Task: estimate the PBEsol result for AgBaBi$_{2}$Pd (P4/nmm, #129).
Answer: formation energy from the elements -0.6 eV/atom

Task: estimate the PET-OMat-S (machine-learned potential) result for CdZn2SeTe2 (C222).
Answer: formation energy from the elements -0.4 eV/atom

Task: estimate the TM result for As$_{2}$CuLa$_{2}$Ni (P-6m2, #187).
Answer: formation energy from the elements -1.0 eV/atom

Task: estimate the PBEsol result for Mo$_{3}$NbTaTi (P2/c, #13) (2:2 superlattice).
Answer: formation energy from the elements -0.1 eV/atom